Simulation summary

When Zn4SeS3 (space group R3m) is calculated with AMSET without the carriers' screening of phonons (r2SCAN's bands fitted to HSE06's, with spin-orbit coupling), the AMSET-calculated hole mobility μ$_{h}$ at 600 K is 14 cm² V⁻¹ s⁻¹, the peak thermoelectric power factor (PF) for holes calculated with AMSET at 600 K is 3.5 μW/(cm K²), the Seebeck coefficient calculated with AMSET at 600 K and a hole concentration of 10¹⁹ cm⁻³ is 334 μV K⁻¹, the figure of merit zT at 600 K and optimal hole doping, using an assumed value of κ$_{l}$ is 0.17, the hole drift mobility along the second-best axis at T = 600 K from AMSET is 21 cm² V⁻¹ s⁻¹ and the Fröhlich scattering rate for holes in the pristine material at 600 K is 159.3 per ps.

When cubic ordered Hg$_{0.25}$Cd$_{0.75}$Te (space group P$\bar{4}$3m) is calculated with AMSET without the carriers' screening of phonons (r2SCAN's bands fitted to HSE06's, with spin-orbit coupling), the AMSET-calculated hole mobility μ$_{h}$ at 600 K is 21 cm² V⁻¹ s⁻¹, the peak thermoelectric power factor (PF) for holes calculated with AMSET at 600 K is 10.3 μW/(cm K²), the Seebeck coefficient calculated with AMSET at 600 K and a hole concentration of 10¹⁹ cm⁻³ is 368 μV K⁻¹, the figure of merit zT at 600 K and optimal hole doping, using an assumed value of κ$_{l}$ is 0.44, the hole drift mobility along the second-best axis at T = 600 K from AMSET is 21 cm² V⁻¹ s⁻¹ and the Fröhlich scattering rate for holes in the pristine material at 600 K is 148.0 per ps.

When Hg3BeTe4 (space group P-43m) is calculated with AMSET without the carriers' screening of phonons (r2SCAN's bands fitted to HSE06's, with spin-orbit coupling), the AMSET-calculated hole mobility μ$_{h}$ at 600 K is 21 cm² V⁻¹ s⁻¹, the peak thermoelectric power factor (PF) for holes calculated with AMSET at 600 K is 13.2 μW/(cm K²), the Seebeck coefficient calculated with AMSET at 600 K and a hole concentration of 10¹⁹ cm⁻³ is 391 μV K⁻¹, the figure of merit zT at 600 K and optimal hole doping, using an assumed value of κ$_{l}$ is 0.56, the hole drift mobility along the second-best axis at T = 600 K from AMSET is 21 cm² V⁻¹ s⁻¹ and the Fröhlich scattering rate for holes in the pristine material at 600 K is 126.8 per ps.

When monoclinic In$_{2}$Te$_{2}$S (space group Cc) (temperature: 600, bands: hse06, carriers: holes, doping: 19) is calculated with AMSET without the carriers' screening of phonons (r2SCAN's bands fitted to HSE06's, with spin-orbit coupling), the AMSET-calculated hole mobility μ$_{h}$ at 600 K is 9 cm² V⁻¹ s⁻¹, the hole drift mobility along the second-best axis at T = 600 K from AMSET is 8 cm² V⁻¹ s⁻¹, the fraction of hole scattering due to polar phonons in the pure crystal at 600 K is 93 %, the Fröhlich scattering rate for holes in the pristine material at 600 K is 221.4 per ps, the AMSET-calculated mobility at 600 K for a hole concentration of 10¹⁹ cm⁻³ is 8 cm² V⁻¹ s⁻¹ and the AMSET-predicted p-type electrical conductivity at a carrier density of 10¹⁹ cm⁻³ and T = 600 K is 13 S/cm.

When orthorhombic InSbSe (space group Pnma) (temperature: 600, bands: hse06, carriers: holes, doping: 19) is calculated with AMSET without the carriers' screening of phonons (r2SCAN's bands fitted to HSE06's, with spin-orbit coupling), the AMSET-calculated hole mobility μ$_{h}$ at 600 K is 16 cm² V⁻¹ s⁻¹, the hole drift mobility along the second-best axis at T = 600 K from AMSET is 15 cm² V⁻¹ s⁻¹, the fraction of hole scattering due to polar phonons in the pure crystal at 600 K is 95 %, the Fröhlich scattering rate for holes in the pristine material at 600 K is 151.3 per ps, the AMSET-calculated mobility at 600 K for a hole concentration of 10¹⁹ cm⁻³ is 13 cm² V⁻¹ s⁻¹ and the AMSET-predicted p-type electrical conductivity at a carrier density of 10¹⁹ cm⁻³ and T = 600 K is 21 S/cm.

When CdZnSeS (space group R3m) is calculated with AMSET without the carriers' screening of phonons (r2SCAN's bands fitted to HSE06's, with spin-orbit coupling), the AMSET-calculated hole mobility μ$_{h}$ at 600 K is 11 cm² V⁻¹ s⁻¹, the peak thermoelectric power factor (PF) for holes calculated with AMSET at 600 K is 11.1 μW/(cm K²), the Seebeck coefficient calculated with AMSET at 600 K and a hole concentration of 10¹⁹ cm⁻³ is 410 μV K⁻¹, the figure of merit zT at 600 K and optimal hole doping, using an assumed value of κ$_{l}$ is 0.39, the hole drift mobility along the second-best axis at T = 600 K from AMSET is 13 cm² V⁻¹ s⁻¹ and the Fröhlich scattering rate for holes in the pristine material at 600 K is 182.0 per ps.

We ran AMSET without the carriers' screening of phonons (r2SCAN's bands fitted to HSE06's, with spin-orbit coupling) on monoclinic ordered ZnTe$_{0.5}$S$_{0.5}$ (space group Cm) and found that its AMSET-calculated hole mobility μ$_{h}$ at 600 K is 22 cm² V⁻¹ s⁻¹, its peak thermoelectric power factor (PF) for holes calculated with AMSET at 600 K is 11.3 μW/(cm K²), its Seebeck coefficient calculated with AMSET at 600 K and a hole concentration of 10¹⁹ cm⁻³ is 387 μV K⁻¹, its figure of merit zT at 600 K and optimal hole doping, using an assumed value of κ$_{l}$ is 0.49, its hole drift mobility along the second-best axis at T = 600 K from AMSET is 8 cm² V⁻¹ s⁻¹ and its Fröhlich scattering rate for holes in the pristine material at 600 K is 143.7 per ps.

We ran AMSET without the carriers' screening of phonons (r2SCAN's bands fitted to HSE06's, with spin-orbit coupling) on triclinic Cu$_{2}$InAlSeS$_{3}$ (space group P1) and found that its AMSET-calculated hole mobility μ$_{h}$ at 600 K is 11 cm² V⁻¹ s⁻¹, its peak thermoelectric power factor (PF) for holes calculated with AMSET at 600 K is 19.4 μW/(cm K²), its Seebeck coefficient calculated with AMSET at 600 K and a hole concentration of 10¹⁹ cm⁻³ is 499 μV K⁻¹, its figure of merit zT at 600 K and optimal hole doping, using an assumed value of κ$_{l}$ is 0.71, its hole drift mobility along the second-best axis at T = 600 K from AMSET is 9 cm² V⁻¹ s⁻¹ and its Fröhlich scattering rate for holes in the pristine material at 600 K is 130.1 per ps.

When tetragonal ordered AlSb$_{0.5}$P$_{0.5}$ (space group I$\bar{4}$2d) is calculated with AMSET without the carriers' screening of phonons (r2SCAN's bands fitted to HSE06's, with spin-orbit coupling), the AMSET-calculated hole mobility μ$_{h}$ at 600 K is 52 cm² V⁻¹ s⁻¹, the peak thermoelectric power factor (PF) for holes calculated with AMSET at 600 K is 32.3 μW/(cm K²), the Seebeck coefficient calculated with AMSET at 600 K and a hole concentration of 10¹⁹ cm⁻³ is 413 μV K⁻¹, the figure of merit zT at 600 K and optimal hole doping, using an assumed value of κ$_{l}$ is 0.87, the hole drift mobility along the second-best axis at T = 600 K from AMSET is 46 cm² V⁻¹ s⁻¹ and the Fröhlich scattering rate for holes in the pristine material at 600 K is 41.1 per ps.

We ran AMSET without the carriers' screening of phonons (r2SCAN's bands fitted to HSE06's, with spin-orbit coupling) on tetragonal Cu$_{2}$BeSiTe$_{4}$ (space group I$\bar{4}$) (temperature: 600, bands: hse06, carriers: holes, doping: 19) and found that its AMSET-calculated hole mobility μ$_{h}$ at 600 K is 206 cm² V⁻¹ s⁻¹, its hole drift mobility along the second-best axis at T = 600 K from AMSET is 198 cm² V⁻¹ s⁻¹, its fraction of hole scattering due to polar phonons in the pure crystal at 600 K is 87 %, its Fröhlich scattering rate for holes in the pristine material at 600 K is 17.5 per ps, its AMSET-calculated mobility at 600 K for a hole concentration of 10¹⁹ cm⁻³ is 108 cm² V⁻¹ s⁻¹ and its AMSET-predicted p-type electrical conductivity at a carrier density of 10¹⁹ cm⁻³ and T = 600 K is 173 S/cm.

We ran AMSET without the carriers' screening of phonons (r2SCAN's bands fitted to HSE06's, with spin-orbit coupling) on orthorhombic Y$_{2}$TeS$_{2}$ (space group Immm) and found that its AMSET-calculated hole mobility μ$_{h}$ at 600 K is 9 cm² V⁻¹ s⁻¹, its peak thermoelectric power factor (PF) for holes calculated with AMSET at 600 K is 5.3 μW/(cm K²), its Seebeck coefficient calculated with AMSET at 600 K and a hole concentration of 10¹⁹ cm⁻³ is 384 μV K⁻¹, its figure of merit zT at 600 K and optimal hole doping, using an assumed value of κ$_{l}$ is 0.27, its hole drift mobility along the second-best axis at T = 600 K from AMSET is 6 cm² V⁻¹ s⁻¹ and its Fröhlich scattering rate for holes in the pristine material at 600 K is 280.0 per ps.

When RbAs (space group P212121) is calculated with AMSET without the carriers' screening of phonons (r2SCAN's bands fitted to HSE06's, with spin-orbit coupling), the AMSET-calculated hole mobility μ$_{h}$ at 600 K is 2 cm² V⁻¹ s⁻¹, the peak thermoelectric power factor (PF) for holes calculated with AMSET at 600 K is 5.2 μW/(cm K²), the Seebeck coefficient calculated with AMSET at 600 K and a hole concentration of 10¹⁹ cm⁻³ is 502 μV K⁻¹, the figure of merit zT at 600 K and optimal hole doping, using an assumed value of κ$_{l}$ is 0.26, the hole drift mobility along the second-best axis at T = 600 K from AMSET is 1 cm² V⁻¹ s⁻¹ and the Fröhlich scattering rate for holes in the pristine material at 600 K is 546.0 per ps.